Formula	Case	Theory	Remark	Donor level (0/+) above Ev [eV]	Donor level (0/+) below Ec [eV]
3C-SiC	Ir_Si, net spin 0 μB at charge +1 and 1 μB at charge 0	DFT-r2SCAN	this method missed its lab check	1.52	0.21